Q: What does r2SCAN give for HfNiH in #63?
A: The volume per atom is 11.0 Å³ per atom.

Task: estimate the r2SCAN result for Zr2Ni3Ge in #194.
Answer: volume per atom 14.4 Å³ per atom